Simulation summary

Crystal	Space group	Case	Functional	Remark	Result
RhAl	Pm-3m	randomly placed Ni atoms on Rh sites, 2.8 per 100 lattice sites, or 6% of the Rh sites, atoms at rest, averaged over directions	r2SCAN + Kubo-Greenwood on PBEsol geometries	the extrapolation to zero broadening is over 20% unsure	residual resistivity ρ_0 13.5 μΩ cm; concentration-normalised residual resistivity of the defects 4.8 μΩ cm per % of sites
ZrN (zirconium mononitride)	Fm3̄m, #225	random distribution of W on the Zr sublattice, 24% of Zr sites, equivalent to 12.0 per 100 total lattice sites, no thermal vibrations, isotropic average	PBEsol + Kubo-Greenwood	-	residual resistivity ρ_0 98.8 μΩ cm; concentration-normalised residual resistivity of the defects 8.2 μΩ cm per % of sites
Cu (copper)	Fm3̄m, #225	random distribution of Ge on the Cu sublattice, defect-to-lattice-site ratio 12.0:100, frozen ions, orientationally averaged	PBEsol + Kubo-Greenwood	-	residual resistivity ρ_0 27.0 μΩ cm; concentration-normalised residual resistivity of the defects 2.2 μΩ cm per % of sites
Ta₄₈N₁₂O₄₀ (amorphous)	-	melt-quench model, fixed atomic positions	PBEsol + Kubo-Greenwood	the same calculation in r2SCAN missed its lab check on glasses; the true value may be far higher, owing to localization; not fully relaxed; a learned potential made the glass	residual resistivity 549 μΩ cm
CoSi₂ (cobalt disilicide)	Fm3̄m, #225	random distribution of Ar on the Co sublattice, 17% of Co sites, equivalent to 5.8 per 100 total lattice sites, no thermal vibrations, isotropic average	r2SCAN + Kubo-Greenwood on PBEsol geometries	the lattice partly rebuilt itself on relaxing; a cell changed shape, which a film might not allow	residual resistivity ρ_0 281 μΩ cm; concentration-normalised residual resistivity of the defects 48 μΩ cm per % of sites
Co₆₅W₃₅ (amorphous)	-	melt-quenched, parallel starting moments, static atoms, Mott two-current combination	LDA + Kubo-Greenwood on PBEsol geometries	the same calculation in PBEsol missed its lab check on glasses; spin mixing could raise it; not fully relaxed; a learned potential made the glass	residual resistivity 117 μΩ cm
LaSi₂ (amorphous)	-	melt-quench model, fixed atomic positions	PBEsol + Kubo-Greenwood	the same calculation in r2SCAN missed its lab check on glasses; such Si-rich glasses come out far too low; a learned potential made the glass	residual resistivity 227 μΩ cm
CuAl₂ (copper dialuminide)	I4/mcm, #140	random distribution of Ru on the Cu sublattice, 19% of Cu sites, equivalent to 6.2 per 100 total lattice sites, no thermal vibrations, isotropic average	PBEsol + Kubo-Greenwood	-	residual resistivity ρ_0 33.4 μΩ cm; concentration-normalised residual resistivity of the defects 5.4 μΩ cm per % of sites
Ta	Im-3m	randomly placed Nb atoms on Ta sites, 6.0 per 100 lattice sites, atoms at rest, averaged over directions	PBEsol + Kubo-Greenwood	spin-orbit coupling, which is left out, would probably raise it	residual resistivity ρ_0 0.91 μΩ cm; concentration-normalised residual resistivity of the defects 0.15 μΩ cm per % of sites
Mo (molybdenum)	Im3̄m, #229	random distribution of Ag on the Mo sublattice, defect-to-lattice-site ratio 12.0:100, frozen ions, orientationally averaged	r2SCAN + Kubo-Greenwood on PBEsol geometries	-	residual resistivity ρ_0 63.5 μΩ cm; concentration-normalised residual resistivity of the defects 5.3 μΩ cm per % of sites
Ru₃₆Si₅₄O₁₀ (amorphous)	-	melt-quench model, fixed atomic positions	PBEsol + Kubo-Greenwood	the same calculation in r2SCAN missed its lab check on glasses; the true value may be far higher, owing to localization; glasses richer in Si come out far too low; its elements have begun to separate, so it may depend on the cell's size; a learned potential made the glass	residual resistivity 574 μΩ cm
CoAl	Pm-3m	randomly placed Al atoms on Co sites, 6.1 per 100 lattice sites, or 12% of the Co sites, begun with parallel moments, atoms at rest, averaged over directions, two spin channels in parallel	r2SCAN + Kubo-Greenwood on PBEsol geometries	spin mixing could raise it; this functional tends to overestimate metals' moments	residual resistivity ρ_0 62.5 μΩ cm; concentration-normalised residual resistivity of the defects 10 μΩ cm per % of sites